Simulation summary

Formula; Symmetry; Case; Theory; Slip vector length [Å]
BN; F-43m; 1/2[1-10](111) slip, shuffle set, εxx = εyy = −2% with x and y in the slip plane; r2SCAN; 2.501
TiSi; Pnma; slip by [100] on (010), between atomic planes 1.82 Å apart, axes b < c < a; r2SCAN; 6.506
Ti; P6_3/mmc; 1/3[1-100](0001) slip, 2% in-plane biaxial compression; r2SCAN; 1.661
BeO; P6_3mc; 1/3[-12-10](10-10) slip, interplanar spacing at the slip plane 1.54 Å, 2% biaxial tensile strain in the slip plane; r2SCAN; 2.745
InN; P6_3mc; 1/3[2-1-10](0001) slip, shuffle-set slip; r2SCAN; 3.548
ZnS; F-43m; 1/6[11-2](111) slip, glide-set plane, p-type with a carrier density of 10×10²⁰ cm^-3; r2SCAN; 2.201
ZnO; P63mc; slip by 1/3[-12-10] on (10-10), between atomic planes 0.93 Å apart, between its closer planes; r2SCAN; 3.236
W; Pm-3n; shear displacement by [100] across the (001) plane, slip between atomic layers separated by 1.26 Å; r2SCAN; 5.054
Si; Fd-3m; slip by 1/2[1-10] on (111), in the shuffle set, under 3% tensile strain along the plane's normal, counting the work against that constant stress; r2SCAN; 3.850
GaP; P6_3mc; 1/3[2-1-10](0001) slip, shuffle-set slip; r2SCAN; 3.842
AlAs; F-43m; 1/2[1-10](111) slip, glide-set slip; r2SCAN; 4.016